DFT results

V5Ni (Cmcm, No. 63); r²SCAN; heat of formation -0.08 eV/atom
Al2SnAs2 (R-3m); r²SCAN+rVV10; atomic volume 23.5 Å³/atom
Ag11Au5Te8 (C2); r²SCAN+rVV10; heat of formation -0.06 eV/atom
Cu3HgMnSbO6 (C2, No. 5); r²SCANh; atomic volume 13.6 Å³/atom
Sc16IrZnGa6Al8 (Fm-3m); r²SCAN; bulk modulus B 85 GPa
Nb7Ge3 (Pnma, No. 62); r²SCAN; atomic volume 17.4 Å³/atom
CoFe3In3SnO12 (P63mc, No. 186); r²SCAN+U; theoretical electronic band gap 1.89 eV
Ti2W10Re3Mn (R-3m), (01-12) surface; r²SCAN; γ_surf 3.27 J/m^2
CuIn3Si2 (P-3m1, No. 164); r²SCAN; total magnetic moment per atom 0.00 μB per atom
Cs2MgNbTe4 (I-42m, No. 121), j: 0.1, double counting: fixed, bands: pbesol, kelvin: 600; PBEsol+DMFT at 600 K with J = 0.1 eV and a fixed double counting; magnetic-ion character at the poorer band edge in DMFT, set to 0 if gapless or if a wide band determines the gap 0.00 %
FeGa(201) surface (P4/mmm, No. 123); r²SCAN; work function Φ 4.27 eV
MoAgAsS (P-3m1, No. 164); r²SCAN+rVV10; theoretical electronic band gap 0.23 eV
Ba4Ni5Si4O20 (C2/m, No. 12); r²SCAN+U; theoretical direct gap Eg^dir 1.49 eV
BaTi2PdAs4 (Pmmn, No. 59); r²SCAN; atomic volume 21.8 Å³/atom
BiNbReO6 (Pna21, No. 33); HSE06; maximum local moment m_max 1.42 μB; saturation magnetisation μ_0M_s 0.00 T; energy change from FM to the most stable non-FM ordering -28 meV per magnetic atom
AgZn5C3 (Pmc21, No. 26); r²SCAN; heat of formation 0.01 eV/atom